r²SCAN on r²SCAN+rVV10 geometries predicts that the reaction Ca-O + HF → Ca-F + H-O of one molecule with one Ca-O bond in amorphous CaMgSi2O6 (at one 2.36 Å bond picked as typical, with the attacked Ca bonded to 6 O, and the leaving O to 1 Si, 1 Mg and 1 Ca at angles of 104° and 129° to the bond) (remark: the same calculation in r2SCAN+rVV10 missed its lab check on reaction energies; a learned potential made the glass; other bonds change too; the search is unsure in glasses with a metal; the attacked bond doesn't fully break) has a reaction energy (from the free gas and the empty glass, negative if favourable) of -0.07 eV.
DFT (PBEsol) predicts that the band of the antisymmetric C-H stretch of CH3 bonded to C (the higher in wavenumber of 2 such; one mode per cell) at the reacting site after the step EtSH → SEt* + H* (EtSH dissociates at a bond to H) on pristine Cu(111) (0.9 nm² surface cell) (remark: not checked against measurements; the product may have lower forms) has an infrared intensity (per cell, field normal to the surface) of 0.2 km/mol.
a collision-limit estimate on CCSD(T)//PBE0-D3(BJ) predicts that the gas-phase reaction Pt(C5Me5)Me3 → PtMe3 + C5Me5 (remark: not checked against measurements) has a log10 of an upper bound on the high-pressure rate constant in s⁻¹ (200 °C) of -16.1, a log10 of an upper bound on the high-pressure rate constant in s⁻¹ (300 °C) of -9.7 and a log10 of an upper bound on the high-pressure rate constant in s⁻¹ (400 °C) of -5.2.
PBEsol on rescaled r²SCAN geometries predicts that a P<sub>i</sub> center in Mo<sub>3</sub>Al (space group #223) (most favorable site, P coordination: 3 Mo + 2 Al, host Mo off-lattice, referenced to PH<sub>3</sub> with H<sub>2</sub> as product) (remark: not checked against measurements) has a solution energy (without zero-point energy) of 4.12 eV and a solution energy (with zero-point energy from r2SCAN) of 3.97 eV.
r²SCAN ΔSCF on HSE06 geometries gives an added F atom (bonded to 1 Si at 1.57 Å; 1.5 Å into the amorphous SiO2 from the interface) at an O vacancy with added 2 F (charge 0; 0.1 Å into the amorphous SiO2 from the interface) in a stack of m-HfO<sub>2</sub>(001)/a-SiO<sub>2</sub> heterostructure (remark: atoms' shifts narrowly missed their lab check; one small model of the interface; atoms move off their sites) a core-level F 1s binding energy (from the valence band maximum of monoclinic HfO2, calibrated to one measured line) of 684.05 eV.
LAK on r²SCAN geometries gives an In atom (bonded to 5 O; to 6 O without the defect; 2.88 Å from the defect) at an O vacancy holding one H (charge -1; as H on metal; the missing O was bonded to 2 In and 2 Ga; nearest metals Ga at 1.7 Å, Ga at 1.9 Å, In at 2.9 Å, In at 3.4 Å and In at 3.4 Å) in amorphous In-Ga-Zn-O (In:Ga:Zn = 3:2:1) (remark: such values missed their lab check, which had only other elements; a learned potential made the glass; it may ionize in a larger cell; metals trap two of the electrons, and in HSE06 such forms are almost never as stable as charge +1; includes a lasting rearrangement of the glass) a quadrupole coupling C_Q of ¹¹⁵In of -227 MHz.
r²SCAN with HSE06 band edges gives a Br<sub>O</sub> center in normal spinel MgAl<sub>2</sub>O<sub>4</sub> (under the most favourable growth conditions for the dopant, Δμ_Br = -2.21 eV and Δμ_O = -5.51 eV relative to the elemental phases) (remark: not converged with the cell's size; the defect may not keep this charge in a larger cell; an unsure finite-size correction; not checked against measurements) a formation energy with Fermi level at valence band top (charge +3) of -0.85 eV.
DFT (r2SCAN) predicts that a Ga atom (neighbours O at 1.83, 1.85 and 1.87 Å; H at 1.64 Å; nearest metal Ga at 2.98 Å; 1.64 Å from the defect) at an O vacancy holding two H (charge +2; as one H on metal and a hydroxyl; the missing O was bonded to 2 Ga and 1 Zn; nearest metals Ga at 1.8 Å, Zn at 1.9 Å, Ga at 2.8 Å, Ga at 3.2 Å and In at 3.5 Å) in amorphous In-Ga-Zn-O (In:Ga:Zn = 10:1:1) (remark: such values missed their lab check; a learned potential made the glass) has a quadrupole coupling C_Q of ⁷¹Ga of -8.0 MHz and a field-gradient asymmetry η of 0.54.
hybrid DFT (HSE06) predicts that a Si vacancy with added 3 H near the interface of SiO2 on the polar faces of 4H-SiC (0.7 Å deep in 4H-SiC, interface 1, Si-face (0001) 4H-SiC/SiO<sub>2</sub>) (remark: one site in one model; the passivant doesn't stay bonded at the defect; the defect moves or rebonds away from this site; its rebonding leaves an atom further out short of a bond; its depth differs with its charge) has a net spin moment (charge state +5) of 0.00 μB.
DFT (LDA) gives Al<sub>2</sub>SeTe<sub>2</sub> monolayer, α-In<sub>2</sub>Se<sub>3</sub> structure, selenium-aluminum-tellurium-aluminum-tellurium from the bottom (reversed state with the fourfold cation uppermost, in-plane lattice held at the polar value, polar state having the fourfold cation beneath) (remark: not checked against measurements; the gap closes away from the polar form, so it's sensitive to the k-mesh) an energy relative to the polar form of 76.80 meV per 5-atom cell.
DFT (r2SCAN) gives an additional germanium atom in the amorphous TaB<sub>2</sub> matrix (relaxation started from the biggest holes in the network, averaged over sites) (remark: a learned potential made the glass) a Bader charge of Ge (at the easiest hop's saddle) of -0.07 e, a Bader volume of Ge (at the easiest hop's saddle) of 14.1 Å³, a magnetic moment of Ge (at the easiest hop's saddle) of 0 μB and a distance from Ge to its nearest atom (at the easiest hop's saddle) of 2.07 Å.
r²SCAN on r²SCAN+rVV10 geometries gives a substrate-free Hf<sub>0.5</sub>Zr<sub>0.5</sub>O<sub>2</sub> film 6 cation layers thick, cut parallel to the (001) plane of the monoclinic P21/c crystal (Hf and Zr in alternate planes, 2×1 cell, bare, doped with 2 Nd for Hf and 1 O vacancy per 53 Å² cell, dopants in the second cation layer at the face with the lower vacuum level before doping) (remark: the same calculation in r2SCAN+rVV10 missed its lab check; the doped film is only metastable; includes a move of the O vacancy to the surface) a segregation energy from the film's middle (negative if favorable) of 0.065 eV per Nd.